First-principles data

Compound & Symmetry & Case & Method & Remark & Result \\
\hline
RuCp2 adsorbed on bare amorphous InGaZnO4 & - & molecular adsorption, coverage 0.86 nm⁻² & rev-vdW-DF2//r2SCAN+rVV10 & not checked against measurements; one small patch, and a learned potential made the glass; a bond of the surface opens & adsorption energy, defined as E(adsorbate/surface) − E(surface) − E(free adsorbate) -1.53 eV \\
amorphous phase of In-Ga-Zn-O with 1:1:4 cation stoichiometry & - & O atom (bonded to 2 In and 2 Zn; 3.09 Å from the defect) at an O vacancy (charge +2; the missing O was bonded to 1 In and 3 Zn; nearest metals In at 2.0 Å, Zn at 2.4 Å, Zn at 2.4 Å, Zn at 2.5 Å and Zn at 3.1 Å) & r²SCAN & not checked against measurements; a learned potential made the glass; without the cell's charged background, about 0.2 eV higher per unit of positive charge; with the core hole its sign may differ & ΔEB(O 1s, initial state) with respect to the pristine-film O average 0.44 eV; initial-state ΔBE(O 1s) vs. the same atom without the defect 0.33 eV \\
HfO2 (hafnia) & Pca2_1 & substitutional rhenium impurity at the hafnium site & r2SCAN with HSE06 band edges & spin-orbit coupling matters here, and is left out; less sure for a partly filled d or f shell; a charge may not be stable; the host's gap may be too narrow & trap level Et − Ev (-2/-1) 4.70 eV; trap depth Ec − Et (-2/-1) 1.39 eV; trap level Et − Ev (-3/-2) 4.78 eV; trap depth Ec − Et (-3/-2) 1.30 eV \\
HCl* + O* → OH* + Cl* on Mo(111) & - & - & harmonic transition-state theory on rev-vdW-DF2 & this method missed its lab check on barriers; no saddle, as the path falls straight to the products; a reactant or product has no intact minimum & log10 of the backward rate constant in site⁻¹ s⁻¹ at 300 °C and unit coverages -0.9 \\
Si2Cl6 adsorbed on dried amorphous SiO2, with strained, exposed Si and 1.4 free OH per nm² & - & coverage 0.69 per nm², intact & r2SCAN+rVV10 & this method missed its lab check; one small patch, and a learned potential made the glass; the surface is metastable, as it has a lower form; at best metastable, as a reacted form is lower in r2SCAN+rVV10 & adsorption energy, defined as E(adsorbate/surface) − E(surface) − E(free adsorbate) -0.75 eV \\
HCHO adsorbed on Ru(10-11) & - & - & rev-vdW-DF2 & this method missed its lab check & energy of adsorption (negative = exothermic) -1.95 eV; formation energy referenced to gas-phase CH4, H2O and H2 0.39 eV \\
amorphous phase of In-Ga-Zn-O with 1:1:2 cation stoichiometry & - & Zn atom (neighbours O at 1.98, 1.98, 2.00 and 2.27 Å; nearest metal Ga at 2.83 Å; 2.04 Å from the defect) at an O vacancy (charge +1; the missing O was bonded to 1 In and 2 Zn; nearest metals Zn at 2.0 Å, Zn at 2.3 Å, In at 2.3 Å, Ga at 3.3 Å and Ga at 3.5 Å) & HSE06 on r2SCAN geometries & a learned potential made the glass; it may ionize in a larger cell; this form is never the stable one in HSE06 & s-orbital spin population in the atom's PAW sphere 0.015 electrons; p component of the local spin magnetization in the PAW sphere 0.005 electrons; local d spin magnetization in the PAW sphere 0.002 electrons \\
gas-phase reaction HfCl4 + Si(NH2)(OSiH3)3 → Hf(NH2)Cl3 + SiCl(OSiH3)3 & - & second reactant: a molecular model of an amino group on oxide; surface modeled: silicon oxynitride & transition-state theory with Eckart tunneling on ωB97M-V//ωB97X-D3(BJ) & not checked against measurements; the pair has a much lower bound form, so the molecule may stay on the site instead; another of the model's groups binds in the highest saddle, which may lie too low; overstated, as the saddle lies below the reactants & log₁₀ of the second-order rate constant (cm³ molecule⁻¹ s⁻¹) in the infinite-pressure limit at 100 °C -17.9; log₁₀ of the second-order rate constant (cm³ molecule⁻¹ s⁻¹) in the infinite-pressure limit at 200 °C -17.9; log₁₀ of the second-order rate constant (cm³ molecule⁻¹ s⁻¹) in the infinite-pressure limit at 300 °C -17.9; log₁₀ of the second-order rate constant (cm³ molecule⁻¹ s⁻¹) in the infinite-pressure limit at 400 °C -17.8 \\
gaseous Mo(CH3)Cl4 & - & - & ωB97X-D3(BJ) & - & magnitude of the dipole moment 2.07 D \\
Al2O3(0001) (α phase, clean surface) & - & etch step CH2F2(g) → CH2F (on 1 O) + F (on 1 Al) (CH2F2 breaking its C-F bond), 1.37 nm² surface cell & r2SCAN+rVV10 & charges from the smooth valence density & total Bader charge Q of the gas-derived atoms in the TS structure -0.11 e; Σq_Bader (gas-derived atoms, products adsorbed) -0.28 e \\
As dangling bond (back-bonds to one As, one Ga and one In) near Al2O3 on In0.5Ga0.5As(001) with an As-terminated surface & - & 0.9 Å into the In0.5Ga0.5As from interface 1, the upper As-terminated (001) face of In0.5Ga0.5As against Al2O3, Fermi level at the VBM of In0.5Ga0.5As, against H2 molecules & HISS & one site in one model; not checked against measurements & defect formation energy from the H-passivated site, charge state +1 0.92 eV; defect formation energy from the H-passivated site, charge state -1 0.98 eV \\
amorphous phase of In-Ga-Zn-O with 3:1:2 cation stoichiometry & - & O atom (neighbours Zn at 2.02 Å (which has 4 O), Zn at 2.02 Å (4 O), In at 2.08 Å (5 O), In at 2.10 Å (5 O); 2.67 Å from the defect) at an O vacancy (charge +2; the missing O was bonded to 4 In; nearest metals In at 2.0 Å, In at 2.3 Å, In at 2.4 Å, In at 2.4 Å and Ga at 3.3 Å) & r²SCAN & not checked against measurements; a learned potential made the glass; includes a lasting rearrangement of the glass; without the cell's charged background, about 0.2 eV higher per unit of positive charge; with the core hole its sign may differ & ΔEB(O 1s, initial state) with respect to the pristine-film O average 0.98 eV; initial-state ΔBE(O 1s) vs. the same atom without the defect 0.65 eV \\
a-InSiO_x (In:Si = 14:1) & - & - & r²SCAN & a learned potential made the glass; not checked against measurements & percentage of 4-coordinated In 2 %; percentage of 5-coordinated In 37 %; percentage of 6-coordinated In 58 %; percentage of 7-coordinated In 3 % \\
carbon interstitial at the Σ5 (310)[001] symmetric tilt GB in RuAl (CsCl structure type) & - & areal solute density 1/0.84 nm⁻² & r²SCAN & not checked against measurements & solute-induced change in the work of separation per solute atom in the Rice-Wang model, solute staying where cleavage leaves it (negative = embrittling) -0.40 eV; solute-induced change in work of separation, without solute migration to a more stable surface site -0.08 J/m2; segregation energy to the free surface from an interstitial site in bulk RuAl, solute left where cleavage leaves it (negative if bound) -1.22 eV \\
amorphous Si3N4 with surface densities of 4.3 NH2 and 4.3 NH per nm² & - & reaction N-H* + TiBr4 → N-TiBr3* + HBr, 1.16 nm² supercell & optB88-vdW//r2SCAN+rVV10 & r2SCAN+rVV10 missed its lab check on barriers; includes a surface proton's move; its edge-sharing tetrahedra may be unusually reactive; one patch of a glass that a learned potential made; the saddle may be that of another motion; the slab has a lower form & activation barrier relative to the adsorbed state 1.16 eV \\
4H-SiC(000-1) slab with the remaining surface sites capped by H atoms & - & reaction H(g) + SiH3* → SiH2* + H2(g) (abstraction by a radical) at a surface C atom, H adsorbed on a neighboring C atom, simulation cell of 0.98 nm² & HSE06-D3(BJ)//r2SCAN+rVV10 & its k-points omit Γ, so the gap may be too wide; the saddle may be that of another motion & theoretical HOMO–LUMO gap of the thin slab at the TS (including surface states) 3.00 eV \\
the gas-phase dissociative ionization e⁻ + SiMe2F2 → SiMeF2 + CH3⁺ + 2 e⁻ & - & - & ωB97M-V//ωB97X-D3(BJ) & not checked against measurements & thermodynamic threshold (T = 0 K) 13.99 eV \\
Al(CH3)I dissociation into AlI and CH3 on the Al-terminated (110) surface of γ-TiAl & - & - & r2SCAN+rVV10//rev-vdW-DF2 & this method puts whole depositions too far uphill; the slab's lower magnetic state isn't used & ΔE of reaction with adsorbates at infinite separation 0.39 eV \\
single gas-phase pair of neutral C and Tc atoms & - & most stable electronic state found, E = 0 for the dissociated atoms & scalar-relativistic Hartree-Fock & not checked against measurements & interatomic potential energy U(r) at r = 0.15 Å 8538.1 eV; interatomic potential energy U(r) at r = 0.2 Å 5027.5 eV; interatomic potential energy U(r) at r = 0.25 Å 3226.3 eV; interatomic potential energy U(r) at r = 0.3 Å 2127.4 eV; interatomic potential energy U(r) at r = 0.35 Å 1446.6 eV; interatomic potential energy U(r) at r = 0.4 Å 1015.4 eV \\
the reaction SiI2* → SiI* + I* on Ni/Si-terminated NiSi(111) & - & - & r2SCAN+rVV10//rev-vdW-DF2 & the same calculation in rev-vdW-DF2 missed its lab check; the saddle has no imaginary mode on a rigid slab; the surface itself rearranges; the barrier may be too low, as DFT didn't follow the whole path & transition-state level on the energy profile, with the gas-phase reactant as zero -3.33 eV \\
*CH3CHCH2 → *CH2CHCH2 + *H on the Al/Ni-terminated NiAl(110) facet & - & - & RPBE//rev-vdW-DF2 & - & transition-state level on the energy profile, with the gas-phase reactant as zero 1.49 eV \\
SiCl4 adsorbed on Ge(100)-(2×1), with one Cl on each dimer atom & - & coverage 0.78 per nm², intact & HSE06-D3//r2SCAN+rVV10 & not checked against measurements & adsorption energy, defined as E(adsorbate/surface) − E(surface) − E(free adsorbate) -0.35 eV \\
Ag & Fm-3m & free-standing 0.95 nm thick (111) film, 4 atomic layers, 300 K, current along [1-21] & r²SCAN & not checked against measurements & G_ball/W (ΔEF = -0.2 eV) 10.5 G₀/nm; G_ball/W (ΔEF = -0.1 eV) 10.7 G₀/nm; G_ball/W (ΔEF = +0.1 eV) 10.9 G₀/nm; G_ball/W (ΔEF = +0.2 eV) 10.9 G₀/nm \\
reaction 2 Ni(dmap)2(g) + 2 Si2Cl6(g) → Ni2Si(s) + 4 CH3N(CH3)CH2C(CH3)O(g) + 3 SiCl4(g) + 2 H2(g) & - & dmap: 1-dimethylamino-2-propoxide & r2SCAN+rVV10//rev-vdW-DF2 & this method missed its lab check, putting depositions too far uphill & ZPE-uncorrected reaction energy (electronic energies only) 0.87 eV; ΔG at 200 °C with each gas at 1 bar -4.16 eV; ΔG at 300 °C with each gas at 1 bar -5.05 eV; ΔG at 400 °C with each gas at 1 bar -5.94 eV \\
thermally activated (plasma-free) ALD of CoSi on CoSi(100) exposing both Co and Si, half-cycles in the order Co(CH2CHCH2)(CO)3, SiH2I2 & - & doses: 10 Pa for 2 s then 100 Pa for 10 s, with 5 s purges & a mean-field microkinetic model on rev-vdW-DF2 (worse than guessing on published processes) & this model missed its lab check; growth from the precursor alone may be false; the model has no sink for the precursor's carbon, so any that stays limits growth; some by-products' volatility is assumed; by-products leave only because the model's crowding weakens their binding; unlimited, CVD-like growth from an endless supply of gas, off the film's composition, with solid C favoured & net Co growth per cycle at 400 °C 6.1 atoms/nm²; net Si growth per cycle at 400 °C 12 atoms/nm² \\
heavily doped Ge (Fd-3m) with In substituting for 1.85% of the host atoms (8.1×10²⁰ cm⁻³) & - & periodically repeated neutral dopants, lattice constants fixed at the undoped r2SCAN values, no SOC, L-point conduction band edge & TASK on r2SCAN geometries & the same calculation in HSE06 missed its lab check; the band edge that is followed isn't the host's outermost in this method & theoretical Δ(EC − EV) of the pristine host with the same density p of jellium-compensated holes 0.010 eV \\
*CH2OH → *CHOH + *H on the Co/Si-terminated CoSi2(110) facet & - & - & rev-vdW-DF2 & not checked against measurements & ΔE of reaction with adsorbates at infinite separation 0.29 eV \\
the aqueous equilibrium [SnCl(H2O)5]³⁺ + Cl⁻ ⇌ [SnCl2(H2O)4]²⁺ + H2O & - & - & r2SCAN-D4/SMD//B3LYP-D4 with 12 explicit outer waters & the same calculation in ωB97M-V/SMD missed its lab check; the method's mean absolute error on like measurements is 1.9 log units & log K for binding at 25 °C 2.8 \\
monoclinic gallium(III) oxide & - & gallium self-interstitial, q = +1 & r²SCAN & such values missed their lab check, which had only other elements & Ga 2p binding energy shift relative to defect-free bulk in the initial-state approximation (single atom 0.0 Å from the defect centre) 0.36 eV; Ga 2p binding energy shift relative to defect-free bulk in the initial-state approximation (single atom 2.3 Å from the defect centre) 0.36 eV; Ga 2p binding energy shift relative to defect-free bulk in the initial-state approximation (single atom 2.7 Å from the defect centre) 0.66 eV; initial-state Ga 2p core-level binding-energy shift relative to the perfect crystal, averaged over 2 atoms 2.9 Å from the defect center 0.33 eV; initial-state Ga 2p core-level binding-energy shift relative to the perfect crystal, averaged over 2 atoms 3.4 Å from the defect center 0.40 eV; Ga 2p binding energy shift relative to defect-free bulk in the initial-state approximation (single atom 3.5 Å from the defect centre) 0.38 eV \\
gaseous GaMe(OH) & - & name: hydroxo(methyl)gallium & PBE0-D3(BJ)//ωB97X-D3(BJ) & not checked against measurements & vertical ionization energy 7.76 eV; AIE 6.73 eV; vertical electron affinity EA_v 0.90 eV; electron affinity E(optimized neutral) − E(optimized anion) 1.25 eV; vertical electron detachment energy of the anion 1.49 eV \\
one adsorbed Mo atom on a (110)-oriented Cu substrate compressed by 1.5% along both in-plane directions & - & - & RPBE & the same calculation in r2SCAN+rVV10 missed its lab check on metal adatoms; the adatom is metastable, as it's lower once it enters or rearranges the surface; functionals disagree on its spin & energy change on adsorbing an isolated atom on the surface (negative if bound) -2.555 eV \\
wurtzite GaN & P63mc & Pt on Ga's site, net spin 1 μB at charge +2 and 2 μB at charge +1 & HISS & such values missed their lab check & photoluminescence linewidth at 0 K for recombination of a conduction-band electron with the defect in charge state +2 0.40 eV \\